Formula & Case & Method & Remark & Result \\
\hline
low-density a-InGaZnO4 model with ρ = 5.24 g·cm⁻³ & In atom (bonded to 5 O; to 6 O without the defect; 3.55 Å from the defect) at an O vacancy holding two H (charge 0; as two H on metals; the missing O was bonded to 2 Ga and 1 Zn; nearest metals Ga at 1.7 Å, Ga at 1.9 Å, Zn at 3.4 Å, In at 3.9 Å and Ga at 4.1 Å) & r²SCAN & such values missed their lab check, which had only other elements; a learned potential made the glass; the sign means little, as η is near 1 & quadrupole coupling C_Q of ¹¹⁵In -208 MHz; field-gradient asymmetry η 0.93 \\
amorphous oxide with a metal composition of In:Ga:Zn = 5:1:6 & In atom (bonded to 5 O; to 4 O without the defect; 3.18 Å from the defect) at an O vacancy (charge +2; the missing O was bonded to 1 In and 3 Zn; nearest metals Zn at 1.8 Å, Zn at 2.4 Å, Zn at 2.5 Å, Zn at 2.9 Å and In at 3.2 Å) & LAK on r2SCAN geometries & such values missed their lab check, which had only other elements; a learned potential made the glass & quadrupole coupling C_Q of ¹¹⁵In -178 MHz \\
amorphous oxide with a metal composition of In:Ga:Zn = 3:1:2 & In atom (bonded to 6 O; 3.81 Å from the defect) at an O vacancy holding one H (charge +1; as H on metal; the missing O was bonded to 2 In, 1 Ga and 1 Zn; nearest metals In at 2.0 Å, In at 2.2 Å, Ga at 2.3 Å, Zn at 2.9 Å and Ga at 3.3 Å) & r²SCAN & such values missed their lab check, which had only other elements; a learned potential made the glass & quadrupole coupling C_Q of ¹¹⁵In 396 MHz; field-gradient asymmetry η 0.73 \\
amorphous In-Ga-Zn oxide (In:Ga:Zn = 2:1:1) & In atom (bonded to 5 O; 3.48 Å from the defect) at interstitial H (charge +1; as a hydroxyl; nearest metals Ga at 2.4 Å, In at 2.7 Å, In at 2.8 Å, Ga at 2.9 Å and Zn at 3.0 Å) & r²SCAN & such values missed their lab check, which had only other elements; a learned potential made the glass & quadrupole coupling C_Q of ¹¹⁵In 255 MHz; field-gradient asymmetry η 0.41 \\